polar orthorhombic (Pca21) HfO2 with Sc on 6.25% of the cation sites, compensating vacancies on 1.56% of the O sites and uncompensated vacancies on 3.12% of the O sites, stress-free, one quasi-random Hf30Sc2O61 cell, uniform polarization reversal through the tetragonal structure by LDA (remark: not checked against measurements) → switching barrier 60.2 meV per formula unit, energy of the reversed state relative to the start, with the dopants left in place 14.3 meV per formula unit, spontaneous polarization (half the charge switched along c) 53.0 μC/cm²
adsorbate-free W(100), one impact of a neutral 15 eV He atom, incident along the normal, on a line that passes 1.81 Å from W at the top and 1.89 Å from W at the top, slab at 0 K by RPBE on r2SCAN geometries (remark: not checked against measurements; one trajectory, not a mean) → lasting energy change (of the relaxed slab holding the He and whatever left it, at rest, over the untouched slab and the free projectile) 6.05 eV
the gas-phase dissociative ionization e⁻ + Fe(C2H4)(CO)4 → Fe(C2H4)(CO)3 + CO⁺ + 2 e⁻ by PBE0-D3(BJ)//ωB97X-D3(BJ) (remark: not checked against measurements; the double hybrid and the other functionals disagree; a ground state's spin is unsure) → thermochemical threshold energy at 0 K 15.39 eV
indium gallium oxide (amorphous, 2 In per 1 Ga), O atom (bonded to 3 In and 1 Ga; 2.44 Å from the defect) at an O vacancy (charge 0; the missing O was bonded to 3 In and 1 Ga; nearest metals In at 1.7 Å, In at 2.0 Å, Ga at 2.2 Å, In at 2.7 Å and Ga at 3.3 Å) by LAK on r2SCAN geometries (remark: such values missed their lab check; a learned potential made the glass; includes a lasting rearrangement of the glass) → quadrupole coupling C_Q of ¹⁷O -2.98 MHz
amorphous Si3N4 slab terminated by NH2 (4.3 nm⁻²) and NH (4.3 nm⁻²), Hf atom (bonded to 4 Cl, and to 2 N of the surface) of intact adsorbed HfCl4, coverage 0.86 per nm² by r2SCAN on r2SCAN+rVV10 geometries (remark: one small patch, and a learned potential made the glass; the surface is metastable, as it has a lower form; less sure, as electrons probably drifted into a level that the hole pulls down) → Bader charge of Hf (with the core hole, counting its charge) 2.41 e, adsorbate's gain of Bader electrons with the core hole (which overstates the charge transfer) 0.34
W2N (space group I41/amd), randomly placed Cl atoms on N sites, 3.1 per 100 lattice sites, or 9% of the N sites by r2SCAN on PBEsol geometries (remark: a cell changed shape, which a film might not allow) → density of states at the Fermi level 0.49 states/(eV atom)
gaseous GeCl2(NH3), name: amminedichlorogermanium by ωB97X-D3(BJ) → Hirshfeld charge on the Ge atom 0.23 e, Hirshfeld charge on each Cl atom -0.27 e, Hirshfeld charge on the ammine ligand 0.30 e
GaN(0001), with OH on three in four of the top Ga atoms and H2O on the rest, reaction OH* + BuSH → SBu* + H2O (BuSH = butanethiol), 1.05 nm² cell, gas at 10 Pa by transition-state theory on r2SCAN+rVV10 (remark: not checked against measurements; other bonds change too; the polar slab has an unscreened field; the slab has a lower form) → Arrhenius activation energy of desorption of the gaseous product (250 °C) 0.49 eV, log10 of the prefactor of desorption of the gaseous product in s⁻¹ (250 °C) 16.6, log10 of the rate constant of desorption of the gaseous product in s⁻¹ (250 °C) 11.9